harmonic transition-state theory on optB88-vdW//rev-vdW-DF2 gives the reaction Cu(dmap)2* → Cu(CH3N(CH3)CH2C(CH3)O)(dmap)* + H* on Al-terminated θ-CuAl2(001) precovered with 15.9 Al per nm² (1.83 nm² cell, dmap: 1-dimethylamino-2-propoxide) (remark: the same calculation in rev-vdW-DF2 missed its lab check on clean surfaces' barriers; an adsorbed state may be short-lived; may be too fast, as any rise to the separated fragments isn't counted) a log10 of the forward rate constant in s⁻¹ at 200 °C of -1.2, a log10 of the forward rate constant in s⁻¹ at 300 °C of 1.3 and a log10 of the forward rate constant in s⁻¹ at 400 °C of 3.1.
harmonic transition-state theory on optB88-vdW//rev-vdW-DF2 gives the reaction Ti(CH3CH(CH3)O)4(NH)* → Ti(CH3CH(CH3)O)4* + NH* on N/Ti-terminated TiN(100) (remark: the same calculation in rev-vdW-DF2 missed its lab check on barriers; the barrier may be too low, as DFT didn't follow the whole path) a log10 of the forward rate constant in s⁻¹ at 200 °C of -5.4, a log10 of the forward rate constant in s⁻¹ at 300 °C of -2.3, a log10 of the forward rate constant in s⁻¹ at 400 °C of -0.1 and a log10 of the reverse reaction rate per site in s⁻¹ at unit coverages and 300 °C of 2.8.
harmonic transition-state theory on RPBE//rev-vdW-DF2 predicts that the reaction BH* → B* + H* on Ru(0001) has a log10 of the forward rate constant in s⁻¹ at 200 °C of 9.3, a log10 of the forward rate constant in s⁻¹ at 300 °C of 9.9, a log10 of the forward rate constant in s⁻¹ at 400 °C of 10.4 and a log10 of the reverse reaction rate per site in s⁻¹ at unit coverages and 300 °C of 10.3.
harmonic transition-state theory on r2SCAN+rVV10//rev-vdW-DF2 predicts that the reaction Mo((CH3)3CN)* → Mo(CH3C(CH2)(CH3)N)* + H* on Mo(111) (remark: the same calculation in rev-vdW-DF2 missed its lab check on barriers) has a log10 of the forward rate constant in s⁻¹ at 200 °C of 5.0, a log10 of the forward rate constant in s⁻¹ at 300 °C of 6.3, a log10 of the forward rate constant in s⁻¹ at 400 °C of 7.3 and a log10 of the reverse reaction rate per site in s⁻¹ at unit coverages and 300 °C of 3.7.
harmonic transition-state theory on rev-vdW-DF2 predicts that the surface reaction CH3CHO_ads → CH3CO_ads + H_ads on single-crystal Ir(111) (remark: this method missed its lab check on barriers; the saddle is mainly another motion than the bond's breaking) has a log10 of the forward rate constant in s⁻¹ at 200 °C of 11.6, a log10 of the forward rate constant in s⁻¹ at 300 °C of 11.8, a log10 of the forward rate constant in s⁻¹ at 400 °C of 12.0, a log10 of the reverse reaction rate per site in s⁻¹ at unit coverages and 300 °C of 2.5 and a log10 of the reactive sticking probability at 300 °C of 0.0.
harmonic transition-state theory on r2SCAN+rVV10//rev-vdW-DF2 predicts that the dissociation of adsorbed AlO into adsorbed Al and O on the Al-terminated RuAl(100) surface (remark: the same calculation in rev-vdW-DF2 missed its lab check on barriers) has a log10 of the forward rate constant in s⁻¹ at 200 °C of -2.2, a log10 of the forward rate constant in s⁻¹ at 300 °C of 0.4, a log10 of the forward rate constant in s⁻¹ at 400 °C of 2.2 and a log10 of the reverse reaction rate per site in s⁻¹ at unit coverages and 300 °C of 8.6.
harmonic transition-state theory on rev-vdW-DF2 gives the surface reaction CH2CO_ads → CH2C_ads + O_ads on single-crystal Ni(111) (remark: this method missed its lab check on barriers) a log10 of the forward rate constant in s⁻¹ at 200 °C of 2.0, a log10 of the forward rate constant in s⁻¹ at 300 °C of 3.9, a log10 of the forward rate constant in s⁻¹ at 400 °C of 5.3, a log10 of the reverse reaction rate per site in s⁻¹ at unit coverages and 300 °C of 0.1 and a log10 of the reactive sticking probability at 300 °C of -1.6.
harmonic transition-state theory on r2SCAN+rVV10//rev-vdW-DF2 predicts that the reaction CH3Cl* → CH3* + Cl* on Si-terminated ZrSi2(021) (axes c < a < b) (remark: the same calculation in rev-vdW-DF2 missed its lab check on barriers) has a log10 of the forward rate constant in s⁻¹ at 200 °C of 10.8, a log10 of the forward rate constant in s⁻¹ at 300 °C of 11.3, a log10 of the forward rate constant in s⁻¹ at 400 °C of 11.7, a log10 of the reverse reaction rate per site in s⁻¹ at unit coverages and 300 °C of -11.7 and a log10 of the reactive sticking probability at 300 °C of -0.4.
harmonic transition-state theory on rev-vdW-DF2 gives Ta(NH)F(ads) → TaF(ads) + NH(ads) on ε-TaN(10-11) (N termination) (remark: this method missed its lab check on barriers; the saddle has no imaginary mode on a rigid slab) a log10 of the forward rate constant in s⁻¹ at 200 °C of 4.9, a log10 of the forward rate constant in s⁻¹ at 300 °C of 6.2, a log10 of the forward rate constant in s⁻¹ at 400 °C of 7.2 and a log10 of the reverse reaction rate per site in s⁻¹ at unit coverages and 300 °C of 7.9.
harmonic transition-state theory on r2SCAN+rVV10//rev-vdW-DF2 predicts that the reaction Rh(acac)(CO)2* → Rh(acac)(CO)* + CO* on Rh(111) precovered with 1.3 acac per nm² (1.57 nm² cell, acac: acetylacetonate) (remark: the same calculation in rev-vdW-DF2 missed its lab check on clean surfaces' barriers; the slab's lower magnetic state isn't used; may be too fast, as any rise to the separated fragments isn't counted) has a log10 of the forward rate constant in s⁻¹ at 200 °C of 8.0, a log10 of the forward rate constant in s⁻¹ at 300 °C of 9.0, a log10 of the forward rate constant in s⁻¹ at 400 °C of 9.7 and a log10 γ (reaction probability per gas-phase collision with the surface, no blocking by the layer, 300 °C) of 0.0.
harmonic transition-state theory on optB88-vdW//rev-vdW-DF2 predicts that the reaction Al(acac)(CH3)* → Al(acac)* + CH3* on Al/Ni-terminated NiAl(110) (acac: acetylacetonate) (remark: the same calculation in rev-vdW-DF2 missed its lab check on barriers) has a log10 of the forward rate constant in s⁻¹ at 200 °C of 2.4, a log10 of the forward rate constant in s⁻¹ at 300 °C of 4.1, a log10 of the forward rate constant in s⁻¹ at 400 °C of 5.3 and a log10 of the reverse reaction rate per site in s⁻¹ at unit coverages and 300 °C of 11.3.
harmonic transition-state theory on rev-vdW-DF2 gives the reaction TaH(CH3)3Cl* + H* → Ta(CH3)3Cl* + H2* on Al-terminated Al3Ta(110) (remark: this method missed its lab check on barriers; the saddle is only one stage's, and another may be higher; DFT didn't follow the whole path) a common logarithm of the rate constant of the forward reaction in s⁻¹ per site, at 200 °C and unit coverages of 3.5, a common logarithm of the rate constant of the forward reaction in s⁻¹ per site, at 300 °C and unit coverages of 5.2, a common logarithm of the rate constant of the forward reaction in s⁻¹ per site, at 400 °C and unit coverages of 6.4 and a log10 of the reverse reaction rate per site in s⁻¹ at unit coverages and 300 °C of 1.4.
harmonic transition-state theory on r2SCAN+rVV10//rev-vdW-DF2 predicts that the reaction NiCp2* + H* → Ni(Cp)* + CpH* on Si-terminated NiSi2(111) (remark: the same calculation in rev-vdW-DF2 missed its lab check on barriers; the path may rise further; only an estimate, as no saddle converged) has a common logarithm of the rate constant of the forward reaction in s⁻¹ per site, at 200 °C and unit coverages of 7.5, a common logarithm of the rate constant of the forward reaction in s⁻¹ per site, at 300 °C and unit coverages of 8.6, a common logarithm of the rate constant of the forward reaction in s⁻¹ per site, at 400 °C and unit coverages of 9.3 and a log10 of the reverse reaction rate per site in s⁻¹ at unit coverages and 300 °C of -9.4.
harmonic transition-state theory on optB88-vdW//rev-vdW-DF2 gives *CH3C(CH3)N → *CH3C(CH2)N + *H on CoSi2(111) (Si-terminated) (remark: the same calculation in rev-vdW-DF2 missed its lab check on barriers) a log10 of the forward rate constant in s⁻¹ at 200 °C of -2.7, a log10 of the forward rate constant in s⁻¹ at 300 °C of -0.2, a log10 of the forward rate constant in s⁻¹ at 400 °C of 1.7 and a log10 of the reverse reaction rate per site in s⁻¹ at unit coverages and 300 °C of 0.8.
harmonic transition-state theory on r2SCAN+rVV10//rev-vdW-DF2 predicts that Ti(CH3CH(CH2)CH3)Cl3* dissociation to TiCl3* and CH3CH(CH2)CH3* on Al-terminated Al3Ti(110) (remark: the same calculation in rev-vdW-DF2 missed its lab check on barriers) has a log10 of the forward rate constant in s⁻¹ at 200 °C of 8.9, a log10 of the forward rate constant in s⁻¹ at 300 °C of 9.7 and a log10 of the forward rate constant in s⁻¹ at 400 °C of 10.4.
harmonic transition-state theory on rev-vdW-DF2 predicts that the transfer of hfac from adsorbed SiOC(CF3)(CHC(CF3)(O)) to the Cu(111) surface to leave an adsorbed Si atom (hfac: hexafluoroacetylacetonate) (remark: this method missed its lab check on barriers; only an estimate, as no saddle converged) has a log10 of the forward rate constant in s⁻¹ at 200 °C of 9.1, a log10 of the forward rate constant in s⁻¹ at 300 °C of 9.9, a log10 of the forward rate constant in s⁻¹ at 400 °C of 10.5 and a log10 of the reverse reaction rate per site in s⁻¹ at unit coverages and 300 °C of 12.5.
harmonic transition-state theory on RPBE//rev-vdW-DF2 predicts that the reaction SiH4* + I* → SiH3* + HI* on Si-terminated Mo3Si(110) has a common logarithm of the rate constant of the forward reaction in s⁻¹ per site, at 200 °C and unit coverages of -3.1, a common logarithm of the rate constant of the forward reaction in s⁻¹ per site, at 300 °C and unit coverages of -0.1, a common logarithm of the rate constant of the forward reaction in s⁻¹ per site, at 400 °C and unit coverages of 2.1 and a log10 of the reverse reaction rate per site in s⁻¹ at unit coverages and 300 °C of 8.5.
harmonic transition-state theory on r2SCAN+rVV10//rev-vdW-DF2 gives the surface reaction CHC_ads → CH_ads + C_ads at the Hf/N-terminated (100) surface of HfN (remark: the same calculation in rev-vdW-DF2 missed its lab check on barriers; the program warned about an electronic state) a log10 of the forward rate constant in s⁻¹ at 200 °C of -15.4, a log10 of the forward rate constant in s⁻¹ at 300 °C of -10.6, a log10 of the forward rate constant in s⁻¹ at 400 °C of -7.1 and a log10 of the reverse reaction rate per site in s⁻¹ at unit coverages and 300 °C of 3.2.
harmonic transition-state theory on optB88-vdW//rev-vdW-DF2 predicts that the reaction Mo((CH3)3CN)(NH2)* → Mo((CH3)3CN)(NH)* + H* on Mo/N-terminated β-Mo2N(001) (remark: the same calculation in rev-vdW-DF2 missed its lab check on barriers; the program warned about an electronic state) has a log10 of the forward rate constant in s⁻¹ at 200 °C of 2.3, a log10 of the forward rate constant in s⁻¹ at 300 °C of 4.2, a log10 of the forward rate constant in s⁻¹ at 400 °C of 5.5 and a log10 of the reverse reaction rate per site in s⁻¹ at unit coverages and 300 °C of 2.6.
harmonic transition-state theory on RPBE//rev-vdW-DF2 predicts that Rh(CH3)(CO)2* + H* -> Rh(CO)2* + CH4* on Al/Rh-terminated RhAl (110) has a common logarithm of the rate constant of the forward reaction in s⁻¹ per site, at 200 °C and unit coverages of 6.4, a common logarithm of the rate constant of the forward reaction in s⁻¹ per site, at 300 °C and unit coverages of 7.6, a common logarithm of the rate constant of the forward reaction in s⁻¹ per site, at 400 °C and unit coverages of 8.5 and a log10 of the reverse reaction rate per site in s⁻¹ at unit coverages and 300 °C of -1.8.
harmonic transition-state theory on rev-vdW-DF2 gives the reaction Mo(N(CH3)2)* → Mo* + N(CH3)2* on Si-terminated hexagonal MoSi2(10-11) (remark: this method missed its lab check on barriers; the saddle has no imaginary mode on a rigid slab) a log10 of the forward rate constant in s⁻¹ at 200 °C of 3.1, a log10 of the forward rate constant in s⁻¹ at 300 °C of 4.6, a log10 of the forward rate constant in s⁻¹ at 400 °C of 5.7 and a log10 of the reverse reaction rate per site in s⁻¹ at unit coverages and 300 °C of 9.5.
harmonic transition-state theory on RPBE//rev-vdW-DF2 gives the decomposition of chemisorbed or physisorbed CH3C(CH3)NCCH to surface-bound CH3C(CH2)NCCH and H on Co/Si-terminated CoSi(100) a log10 of the forward rate constant in s⁻¹ at 200 °C of 4.0, a log10 of the forward rate constant in s⁻¹ at 300 °C of 5.4, a log10 of the forward rate constant in s⁻¹ at 400 °C of 6.4, a log10 of the reverse reaction rate per site in s⁻¹ at unit coverages and 300 °C of 6.3 and a log10 of the reactive sticking probability at 300 °C of -2.9.
harmonic transition-state theory on r2SCAN+rVV10//rev-vdW-DF2 gives the reaction Ir(EtCp)(cod)* → Ir(EtCp)* + cod* on Si-terminated IrSi(011) (axes b < a < c) (cod: 1,5-cyclooctadiene) (remark: the same calculation in rev-vdW-DF2 missed its lab check on barriers; the path may rise further; the barrier may be far too high, as the path may not begin at the reactant's lowest pose; only an estimate, as no saddle converged) a log10 of the forward rate constant in s⁻¹ at 200 °C of 5.6, a log10 of the forward rate constant in s⁻¹ at 300 °C of 6.7, a log10 of the forward rate constant in s⁻¹ at 400 °C of 7.5, a log10 of the reverse reaction rate per site in s⁻¹ at unit coverages and 300 °C of -16.4 and a log10 of the reactive sticking probability at 300 °C of 0.0.
harmonic transition-state theory on RPBE//rev-vdW-DF2 gives the reaction SiH2OCH(CH2N(CH3)2)(CH3)* → SiHOCH(CH2N(CH3)2)(CH3)* + H* on Ni/Si-terminated NiSi(010) (axes b < a < c) (remark: further bonds break past the saddle) a log10 of the forward rate constant in s⁻¹ at 200 °C of 11.5, a log10 of the forward rate constant in s⁻¹ at 300 °C of 11.9, a log10 of the forward rate constant in s⁻¹ at 400 °C of 12.1 and a log10 of the reverse reaction rate per site in s⁻¹ at unit coverages and 300 °C of 6.6.
harmonic transition-state theory on rev-vdW-DF2 predicts that H loss from SiHF2* to give SiF2* and H* on Si-terminated C49-TiSi2(021) (a axis shortest, b axis longest) (remark: this method missed its lab check on barriers; the barrier may be too low, as DFT didn't follow the whole path) has a log10 of the forward rate constant in s⁻¹ at 200 °C of 8.3, a log10 of the forward rate constant in s⁻¹ at 300 °C of 9.1, a log10 of the forward rate constant in s⁻¹ at 400 °C of 9.7 and a log10 of the reverse reaction rate per site in s⁻¹ at unit coverages and 300 °C of 6.6.
harmonic transition-state theory on r2SCAN+rVV10//rev-vdW-DF2 predicts that the reaction N2* → 2 N* on Al/Sc-terminated Al3Sc(111) (remark: the same calculation in rev-vdW-DF2 missed its lab check on barriers) has a log10 of the forward rate constant in s⁻¹ at 200 °C of 9.8, a log10 of the forward rate constant in s⁻¹ at 300 °C of 10.5, a log10 of the forward rate constant in s⁻¹ at 400 °C of 10.9, a log10 of the reverse reaction rate per site in s⁻¹ at unit coverages and 300 °C of -3.3 and a log10 of the reactive sticking probability at 300 °C of 0.0.
harmonic transition-state theory on r2SCAN+rVV10//rev-vdW-DF2 predicts that the reaction AlBr* → Al* + Br* on Al-terminated γ-TiAl(110) (remark: the same calculation in rev-vdW-DF2 missed its lab check on barriers; the slab's lower magnetic state isn't used) has a log10 of the forward rate constant in s⁻¹ at 200 °C of 1.4, a log10 of the forward rate constant in s⁻¹ at 300 °C of 3.3, a log10 of the forward rate constant in s⁻¹ at 400 °C of 4.7, a log10 of the reverse reaction rate per site in s⁻¹ at unit coverages and 300 °C of 11.3 and a log10 of the reactive sticking probability at 300 °C of 0.0.
harmonic transition-state theory on optB88-vdW//rev-vdW-DF2 predicts that the reaction Al(CH2CHCH2)(N(CH3)2)2* → Al(N(CH3)2)2* + CH2CHCH2* on Al/Co-terminated CoAl(110) (remark: the same calculation in rev-vdW-DF2 missed its lab check on barriers; the program warned about an electronic state) has a log10 of the forward rate constant in s⁻¹ at 200 °C of 7.7, a log10 of the forward rate constant in s⁻¹ at 300 °C of 8.8 and a log10 of the forward rate constant in s⁻¹ at 400 °C of 9.6.